Simulation summary

[HSE06] CuZrNS (R-3m): calculated direct gap E_g^dir = 2.46 eV, calculated E_g (with SOC) = 1.43 eV
[r2SCAN+rVV10] rhombohedral NaLi2AsI6 (R3, No. 146): calculated bandgap = 2.60 eV
[HSE06] monoclinic Hg2Mo2O7 (P2/c, No. 13): calculated direct gap E_g^dir = 3.36 eV, calculated E_g (with SOC) = 3.17 eV, calculated E_g^dir (with SOC) = 3.36 eV
[r2SCAN shifted to the HSE06 gap] triclinic NbSbO4 (P-1, No. 2): photon energy at which the direct absorption coefficient reaches 1 μm⁻¹ = 3.54 eV, calculated blueshift of the absorption onset from the bandgap = 0.07 eV, photon energy at which the direct absorption coefficient reaches 10 μm⁻¹ = 4.11 eV, direct contribution to the absorption coefficient at 589 nm = 0.00 per μm, ideal solar cell efficiency for a 0.5 μm thick absorber with direct absorption only = 1.1 %
[r2SCAN+rVV10] orthorhombic Na4Cd3Se5 (Pnma, No. 62): electron DOS mass m_de = 0.17 mₑ, effective density of states for electrons at room temperature = 1.8e+18 per cm³, spacing of the two lowest CBs = 0.79 eV, hole effective mass = 1.3 mₑ, hole DOS mass m_dh = 2.8 mₑ, 300 K effective density of valence-band states N_V = 1.2e+20 per cm³
[HSE06] trigonal ordered Cs0.5Rb0.5Se0.5S0.5 (P3m1, No. 156): calculated bandgap = 2.13 eV
[r2SCAN+rVV10] monoclinic C6H6NNaO3S (P2_1/c, No. 14): electron band mass = 3.80 mₑ
[r2SCAN+rVV10] orthorhombic Ba2AlSbTe5 (Pnma, No. 62): E(VB) − E(VB−1) = 0.00 eV